Q: What does ωB97X-D3(BJ) give for gaseous SnCl3(OSiMe3)⁻ (doublet, anion of: trichloro(trimethylsiloxo)tin)?
A: The largest Cl-Sn-O angle is 100 degrees.

Q: What does ωB97X-D3(BJ) give for gaseous SnCl3(OEt)⁺ (doublet, cation of: trichloro(ethoxo)tin) (remark: the ion is at best metastable)?
A: The largest Cl-Sn-O angle is 101 degrees.